Task: estimate the rev-vdW-DF2 result for H loss from cyclo[CCH2CH2CHCHCHCH2CH]* to the surface, giving cyclo[CCH2CH2CCHCH2CHCH]* + H*, on Ir(100).
Answer: TS C···H distance (bond cleavage) 1.53 Å, magnitude of the TS imaginary frequency with the slab atoms held fixed 726 cm-1, transition-state net Bader charge of the adsorbate -0.43 e and zero-point energy correction to the forward activation energy -0.19 eV